Computed values

* MgTiRh4Zn2 (space group P4/mmm, #123): PBEsol B_0 185 GPa